Q: What does PBEsol give for a single Co adatom on Ir(111) with a quarter monolayer of O (remark: the same calculation in r2SCAN+rVV10 missed its lab check on metal adatoms; the adatom is metastable, as it's lower once it enters or rearranges the surface; functionals disagree on its spin; the added element's arrangement is assumed)?
A: The E_ads (vs. isolated atom, negative = bound) is -4.638 eV.

Q: What does PBEsol give for a lone Pb ad-atom on Cu(110) (remark: the same calculation in r2SCAN+rVV10 missed its lab check on metal adatoms)?
A: The E_ads (vs. isolated atom, negative = bound) is -4.146 eV.